DFT results

r2SCAN predicts that trigonal V6Ag3C4 (P-31m) has a net magnetization of 0.0 Bohr magnetons per atom.
HSEsol predicts that monoclinic RhSnCl5 (P21/c) has a net magnetization of 0.0 Bohr magnetons per atom.
r2SCAN predicts that orthorhombic Fe3AlSi2P (Pmma) (remark: the magnetic order is undecided) has a net magnetization of 0.0 Bohr magnetons per atom.
HSE06 gives trigonal Ti5O(AsO4)6 (P-31c) a net magnetization of 0.0 Bohr magnetons per atom.